Calculated properties

Mg2BN2Cl (Pbca, #61); r2SCAN meta-GGA; B–N nearest-neighbor distance 1.33 angstrom; Mg–N nearest-neighbor distance 2.04 angstrom; Mg–Cl nearest-neighbor distance 2.57 angstrom